MnPt2Ni5 (No. 65) / MACE-MPA-0 (machine-learned potential) / softest optical mode frequency at q = 0 (negative if unstable) 78.79 cm-1
PbH3BrClF (Pnma) / rVV10 / softest optical mode frequency at q = 0 (negative if unstable) 15.44 cm-1
CoCu3 (No. 129) / LDA / softest optical mode frequency at q = 0 (negative if unstable) 75.43 cm-1
Zr2AuNiCu2In2 (No. 115) / PET-OMat-S (machine-learned potential) / softest optical mode frequency at q = 0 (negative if unstable) 47.19 cm-1
VCu5 (No. 65) / MACE-MPA-0 (machine-learned potential) / softest optical mode frequency at q = 0 (negative if unstable) 136.5 cm-1
ZrSi5C6 (No. 115) / GGA-PBEsol / softest optical mode frequency at q = 0 (negative if unstable) 76.21 cm-1
PbAl2S4 (No. 97) / PET-MAD-S 1.6 (machine-learned potential) / softest optical mode frequency at q = 0 (negative if unstable) -31.01 cm-1
CrMn2Cu (No. 225) / PET-OMat-S (machine-learned potential) / softest optical mode frequency at q = 0 (negative if unstable) 178.2 cm-1
magnesium tin nitride (No. 166) / SevenNet-0 (machine-learned potential) / softest optical mode frequency at q = 0 (negative if unstable) 130.4 cm-1
Ag5Al4 (No. 71) / GGA-PBEsol / softest optical mode frequency at q = 0 (negative if unstable) 38.24 cm-1
InScN2 (P-3m1) / r²SCAN / softest optical mode frequency at q = 0 (negative if unstable) 117.5 cm-1
ordered Sn0.5Ge0.25Si0.25 (No. 166) / PET-OMat-S (machine-learned potential) / softest optical mode frequency at q = 0 (negative if unstable) 28.42 cm-1
Ru2NiAl (Fm-3m) / optPBE-vdW / softest optical mode frequency at q = 0 (negative if unstable) 138.5 cm-1
Pb4HgS3Se2 (I4mm) / PET-OMat-S (machine-learned potential) / softest optical mode frequency at q = 0 (negative if unstable) 12.39 cm-1
In5Al2N3As4 (No. 160) / PET-OMAD-S (machine-learned potential) / softest optical mode frequency at q = 0 (negative if unstable) 25.50 cm-1
K5AuBi2 (No. 166) / GGA-PBEsol / softest optical mode frequency at q = 0 (negative if unstable) 25.87 cm-1
Ti2Ni3Rh3 (No. 166) / PET-OMat-S (machine-learned potential) / softest optical mode frequency at q = 0 (negative if unstable) 107.6 cm-1
LaAlS3 (No. 167) / PBEsol+D3 / softest optical mode frequency at q = 0 (negative if unstable) 58.69 cm-1
Tl3BiTe4 (No. 139) / PET-MAD-S 1.6 (machine-learned potential) / softest optical mode frequency at q = 0 (negative if unstable) -39.96 cm-1
ZrAuSn (No. 62) / PET-OMAD-S (machine-learned potential) / softest optical mode frequency at q = 0 (negative if unstable) 44.12 cm-1
RhCo2Ru2Al5 (No. 123) / HSE / softest optical mode frequency at q = 0 (negative if unstable) 86.03 cm-1
Ti2SnSiO8 (Imm2) / SevenNet-0+D3(BJ) (machine-learned potential) / softest optical mode frequency at q = 0 (negative if unstable) 87.66 cm-1
C6H4BCl3N2Se (No. 12), under 3 GPa pressure / PET-OMAD-S+D3(BJ) (machine-learned potential) / softest optical mode frequency at q = 0 (negative if unstable) 80.02 cm-1
YSc2BN4 (No. 47) / r²SCAN / softest optical mode frequency at q = 0 (negative if unstable) -620.4 cm-1